Sr2AgCuSe4 [C2/m] by r2SCAN (remark: without LO-TO splitting) => ω_max(Γ) 229 cm⁻¹
bismuth oxytelluride (Bi2O2Te) [I4/mmm], +3% uniaxial strain along [001], other dimensions held by HSE06 => E(ε) − E(0) 5.952 meV atom⁻¹, tension-positive uniaxial stress 3.049 GPa
Y2BiO2 [I4/mmm] by r2SCAN-L => calculated bandgap energy 0.00 eV; vs experiment: band gap = 0 eV (a metal, no gap)
ordered AsSbS1.5Te1.5 [R-3m] by optB88-vdW (remark: doubtful: it includes the strain energy of another functional's geometry) => enthalpy of formation -0.06 eV atom⁻¹
NiAlF6 [C2/m] by r2SCAN+rVV10 => V/N 10.7 Å^3/atom
Sr2NiCu [Amm2] by PBEsol => calculated density 4.803 g cm⁻³, average nearest-neighbor distance 2.722 angstrom, lattice constant a 4.195 angstrom, lattice constant b 4.327 angstrom, unit cell dimension c 11.33 angstrom, mean bond length between the Sr site and its 7 nearest neighbours 3.188 angstrom
ordered In0.6Ga0.4As0.8P0.2 [R3m] by PET-OMAD-S (machine-learned potential) => V/N 25.5 Å^3/atom
HfAu [P4/mmm] by r2SCAN => (ρλ)_ab 5.948 10⁻¹⁶ Ω m², ρ × λ parallel to the c axis 8.900 10⁻¹⁶ Ω m²
Mg2Sc6Fe3Co [I4mm] by r2SCAN (remark: doubtful: the cells may be in different spin or electronic states, so their differences needn't come from the stated change) => V/N 17.8 Å^3/atom
MgZr3N [Pm-3m] by N12 => V/N 17.9 Å^3/atom
RbLaIn2Br6 [R3] by GW (G0W0 from HSE06) => calculated bandgap energy 5.18 eV
Be3CdZn2Se6 [P3m1] by r2SCAN+D3(BJ)-ATM => CBM effective mass 0.22 m0
Hf3SiO8 [P-43m] by HSE06 => calculated lowest direct band-gap energy E_dir 6.072 eV
ordered Ge0.6Si0.4 [R-3m] by LDA (remark: without LO-TO splitting) => ω_max(Γ) 487 cm⁻¹
TiIrPt2 [P4/mmm] by r2SCAN+SOC => V/N 14.7 Å^3/atom
In5AlP4Sb2 [P3m1], -0.75% uniaxial strain along [1-100] by PBEsol => lowest zone-center optical phonon frequency (negative if imaginary) 24.00 cm⁻¹
TiGaB [P-6m2] by AM05 => density of states within about 0.4 eV of the Fermi energy 0.228 states/eV per atom
ZrRuTe [F-43m], +2.4% uniaxial strain along [111] by LDA => E(ε) − E(0) 5.974 meV atom⁻¹, tension-positive uniaxial stress 3.979 GPa
HfZr2SiO8 [I-42m], at 10 GPa by MACE-MPA-0 (machine-learned potential) => V/N 10.6 Å^3/atom
CoNi2CuAl4 [Pmmm] by HSE06 => density of states within about 0.2 eV of the Fermi energy 0.304 states/eV per atom, shear modulus (VRH average) 81.56 GPa, VRH Young's modulus 209.9 GPa, Poisson's ratio (Voigt–Reuss–Hill average) 0.287, polycrystalline longitudinal sound velocity 6.712 km s⁻¹, S-wave velocity of the polycrystalline material 3.671 km s⁻¹
Mg2ZnTe3 [P63/mcm] by PET-OMAD-S (machine-learned potential) => enthalpy of formation -0.63 eV atom⁻¹
Ti2Co3NiAl6 [I4mm] by MACE-MPA-0 (machine-learned potential) => incompressibility 163 GPa
Ta5Fe [P4/mmm], +2.4% biaxial strain in the (100) plane, other dimensions held by PBEsol => density of states within about 0.2 eV of the Fermi energy 0.876 states/eV per atom, spin polarization near the Fermi level 5.98 %, largest local magnetic moment (spin contribution) 0.972 μ_B, E(ε) − E(0) 26.39 meV atom⁻¹, average in-plane stress (tensile positive) 10.09 GPa
B2PAs [Pmc21], +2.4% biaxial strain in the (001) plane, other dimensions held by PET-OMat-S (machine-learned potential) => lowest zone-center optical phonon frequency (negative if imaginary) 140.0 cm⁻¹
Na4KH5 [R-3m] by PBEsol => lowest zone-center optical phonon frequency (negative if imaginary) 67.57 cm⁻¹, one-third of the trace of the high-frequency dielectric tensor 3.200, orientationally averaged refractive index in the long-wavelength limit 1.789, Δn (ne − no) -0.003
V2SbS [R3m] by HSE12s+SOC => density of states within about 0.2 eV of the Fermi energy 0.818 states/eV per atom, mean Fermi speed 2.890 10⁵ m/s
Ti4NO [P2/m], on the lattice of Ti4CO by MACE-MPA-0 (machine-learned potential) => lowest zone-center optical phonon frequency (negative if imaginary) 151.2 cm⁻¹
rocksalt strontium oxide by AFQMC => incompressibility 97 GPa; vs experiment: bulk modulus = 84.4 GPa (240 K, from single-crystal elastic constants)
LaAuMgSb2 [P3m1] by r2SCAN => calculated density 6.676 g cm⁻³, average nearest-neighbor distance 2.877 angstrom, lattice constant a 4.662 angstrom, unit cell dimension c 7.976 angstrom, mean bond length between the Mg site and its 4 nearest neighbours 2.882 angstrom
Mg2MnI6 [C2/m], on the lattice of Mg2CaI6 by DSH => net magnetization 0.56 μB per atom
ZrTiN2O [C2/m] by MACE-MPA-0 (machine-learned potential) => enthalpy of formation -2.04 eV atom⁻¹
ZrVRu2 [P4/mmm] by WC => density of states within about 0.2 eV of the Fermi energy 1.218 states/eV per atom, mean Fermi speed 2.296 10⁵ m/s